At the r2SCAN molecular dynamics level, the recoil ejection of SiF2 from the surface of α-quartz SiO2(0001) with 9.7 F per nm² (17.83 eV recoil of SiF2 as a whole along the outward surface normal, 2 Si-O bonds to the surface, Si 1.29 Å below the highest atom, 1.44 nm² cell, 0 K, single trajectory, departing fragment = kicked atoms plus any ligands still attached, minus any atoms that broke away) (remark: may be off, as the trajectory didn't conserve energy well) shows a KE_⊥ of the departing fragment at 235.35 fs of 0.16 eV, a KE_⊥ of the departing fragment at 295.35 fs of 0.15 eV and a KE_⊥ of the departing fragment at 361.56 fs of 0.39 eV.

According to RPBE//rev-vdW-DF2, SiCl3OH* splitting into SiCl3* and OH* on the (112) facet of tetragonal WSi2, Si-terminated, with 12.9 O per nm² preadsorbed (lateral cell area: 1.24 nm²) (remark: the surface itself rearranges; the layer rearranges into a higher form than its reference, and a lower one may exist; may include a further rebuilding of the surface; only an estimate, as no saddle converged) has a reverse barrier referenced to the products adsorbed separately of 1.74 eV.

According to DFT (r2SCAN), the C-F pair, with C interstitial and F substituting off-center for Rh, in cubic rhodium in Fm-3m (108-site supercell, C–F distance 3.75 Å, no shared host neighbors, C coordinated by 6 Rh and F by 3 Rh) has an off-center displacement of F of 0.51 angstrom.

According to DFT (r2SCAN), mode I cleavage on (111) in cubic lead sulfide in Fm-3m (split across an interplanar gap of 1.73 Å, exposing lead on one face and sulfur on the opposite face) (remark: not checked against measurements; may depend on the slab's thickness) has an ideal work of separation to form two surfaces relaxed with (1×1) periodicity of 2.09 J m⁻², a rigid decohesion energy (sum over both surfaces, no relaxation) of 3.04 J m⁻² and a rigid separation energy per cut bond of 0.98 eV.

At the rev-vdW-DF2//r2SCAN+rVV10 level, the reaction Zr* + 4 F* + 4 SiI4(g) → Zr vacancy + ZrI4(g) + 4 SiFI3(g) at a top Zr atom (originally bonded to 6 F) on ZrF4(-111) in the β phase (A = 1.80 nm² per surface cell) (remark: r2SCAN+rVV10 missed its lab check on which materials etch) shows an overall energy of reaction per atom etched of 1.34 eV.

According to hybrid DFT (HSE06), the (Cl_{C} + Sc_{Si}) complex in 4H-silicon carbide in P63mc (4H polytype, charge -1, spin 1/2, on the hexagonal site of C and the quasi-cubic site of Si, about C1 symmetry, nucleus: C with 4 Si at 1.88 to 1.89 Å, 4.38 Å from the atom with the most spin) has an A(¹³C) principal value (smallest in magnitude) of 22.3 MHz, an intermediate-magnitude principal value of the ¹³C hyperfine tensor of 22.4 MHz, an A(¹³C) principal value (largest in magnitude) of 26.6 MHz and a core-polarization contribution to the ¹³C isotropic hyperfine coupling constant of -0.91 MHz.

At the r2SCAN+rVV10//rev-vdW-DF2 level, the reaction N(CH3)2* → CH3NCH2* + H* on Si-terminated TaSi2(10-12) precovered with 11.8 Si per nm² (1.53 nm² cell) (remark: not checked against measurements) shows a reaction energy for separately adsorbed reactants and products of -0.49 eV.

At the r2SCAN with a full core hole level, an O atom (neighbours Ga at 1.85 Å (which has 5 O), Ga at 2.04 Å (5 O), Zn at 2.05 Å (5 O), In at 2.15 Å (6 O)) in amorphous 3:2:1 indium-gallium-zinc oxide (defect-free quenched configuration #4, spectral broadening 1 eV, measured ZnO peak used as the energy calibration standard) (remark: not checked against measurements; a learned potential made the glass) shows an O K-edge absorption intensity at the top of peak 1 of 3 (as a cross section) of 1.20 Mb, an oxygen K-edge photoabsorption cross section at peak 2 of 3 of 0.88 Mb and an O K-edge NEXAFS cross section at the 3rd of 3 maxima of 1.01 Mb.